{"compound": "BaZn2Si2", "space_group": "I4/mmm, no. 139", "system": "(1 0 0)-oriented surface, film thickness 6.7 Å", "method": "HISS+SOC", "work function φ [eV]": 3.50}